Within G0W0 from r2SCAN (with r2SCAN's spin-orbit coupling added), double perovskite Ba$_2$ScNbO$_6$ (Fm-3m) is found to have a calculated lowest direct G₀W₀ quasiparticle gap including SOC of 4.61 eV and a calculated minimum direct gap minus fundamental gap from G0W0 with spin-orbit coupling of 0.00 eV.
Within G0W0 from r2SCAN (with r2SCAN's spin-orbit coupling added), GaAsSe3 (Cmc21) is found to have a calculated lowest direct G₀W₀ quasiparticle gap including SOC of 1.47 eV and a calculated minimum direct gap minus fundamental gap from G0W0 with spin-orbit coupling of 0.70 eV.
Within G0W0 from r2SCAN (with r2SCAN's spin-orbit coupling added), SrY2F8 (C2/m) is found to have a calculated lowest direct G₀W₀ quasiparticle gap including SOC of 11.57 eV and a calculated minimum direct gap minus fundamental gap from G0W0 with spin-orbit coupling of 0.05 eV.
Within G0W0 from r2SCAN (with r2SCAN's spin-orbit coupling added), NaBaBS$_3$ (C2/m) is found to have a calculated lowest direct G₀W₀ quasiparticle gap including SOC of 4.34 eV and a calculated minimum direct gap minus fundamental gap from G0W0 with spin-orbit coupling of 0.26 eV.
Within G0W0 from r2SCAN (with r2SCAN's spin-orbit coupling added), In$_3$AsTe$_3$ (Cm) is found to have a calculated lowest direct G₀W₀ quasiparticle gap including SOC of 0.41 eV and a calculated minimum direct gap minus fundamental gap from G0W0 with spin-orbit coupling of 0.00 eV.
C$_6$H$_4$P$_4$N$_2$F$_8$ (P-1) was studied in G0W0 from r2SCAN, where its calculated lowest direct G₀W₀ quasiparticle gap including SOC equals 7.05 eV and its calculated minimum direct gap minus fundamental gap from G0W0 with spin-orbit coupling equals 0.06 eV.
Sc2TeSe2 (Immm) was studied in G0W0 from r2SCAN (with r2SCAN's spin-orbit coupling added), where its calculated lowest direct G₀W₀ quasiparticle gap including SOC equals 2.39 eV and its calculated minimum direct gap minus fundamental gap from G0W0 with spin-orbit coupling equals 0.66 eV.
ScSbTe$_3$ (R3m) was studied in G0W0 from r2SCAN (with r2SCAN's spin-orbit coupling added), where its calculated lowest direct G₀W₀ quasiparticle gap including SOC equals 0.59 eV and its calculated minimum direct gap minus fundamental gap from G0W0 with spin-orbit coupling equals 0.00 eV.